SrMnP2O8 (space group No. 12)
functional: r2SCAN+U
first-neighbor distance r(P–O): 1.51 angstrom
first-neighbor distance r(Mn–O): 1.84 angstrom
first-neighbor distance r(Sr–O): 2.59 angstrom